The neutral Li_i defect in Zn2SSe (space group Pmm2) (24-atom cell) was studied in r2SCAN meta-GGA, where its largest shift of a host atom equals 0.183 Å.

Within r2SCAN meta-GGA, the neutral C_i defect in AlZnTi2 (space group P4/mmm) (32-atom cell) is found to have a largest shift of a host atom of 0.066 Å.

The neutral P_Ga defect in GaPO2S2 (space group P1) (36-atom cell) was studied in HSE06 hybrid DFT, where its largest shift of a host atom equals 1.187 Å.

Within r2SCAN meta-GGA, the neutral Mg_i defect in Ga5Mg6N (space group R-3c) (24-atom cell) is found to have a largest shift of a host atom of 2.502 Å.

Within rVV10, a neutral Na interstitial in NaAgCl6 (space group P-1) (32-atom cell) is found to have a largest shift of a host atom of 0.142 Å.

Within r²SCAN+D3(BJ), the neutral I_i defect in VCl2I (space group Amm2) (32-atom cell) is found to have a largest shift of a host atom of 2.868 Å.

Within r2SCAN meta-GGA, a neutral O interstitial in Y3Zn2Ga (space group P4/mmm) (24-atom cell) is found to have a largest shift of a host atom of 0.340 Å.

The neutral vanadium self-interstitial in VInMgCl6 (space group P312) (27-atom cell) was studied in r2SCAN meta-GGA, where its largest shift of a host atom equals 3.570 Å.

The neutral N_i defect in YCaTeSe (space group R3m) (28-atom cell) was studied in r2SCAN meta-GGA, where its largest shift of a host atom equals 0.384 Å.

The neutral O_i defect in In4ScY3N8 (space group Cm) (32-atom cell) was studied in r2SCAN meta-GGA, where its largest shift of a host atom equals 0.585 Å.

The neutral O_i defect in GaZn2V (space group P4/mmm) (32-atom cell) was studied in r2SCAN meta-GGA, where its largest shift of a host atom equals 0.195 Å.

The neutral Ru_i defect in RuY8 (space group P-62m) (27-atom cell) was studied in r2SCAN meta-GGA, where its largest shift of a host atom equals 0.535 Å.

Within r²SCAN+D3(BJ), a neutral Pt interstitial in Pt5S4Se6 (space group P-3m1) (60-atom cell) is found to have a largest shift of a host atom of 0.265 Å.

Within r2SCAN meta-GGA, the neutral Mo_Ag defect in AgMo7 (space group C2/m) (32-atom cell) is found to have a largest shift of a host atom of 0.062 Å.

The neutral O_i defect in TaTiVO6 (space group P4_2nm) (36-atom cell) was studied in r2SCAN meta-GGA, where its largest shift of a host atom equals 0.459 Å.

The neutral V_Cd defect in Cd2Rb2OSe2 (space group C2/m) (28-atom cell) was studied in r2SCAN meta-GGA, where its largest shift of a host atom equals 0.270 Å.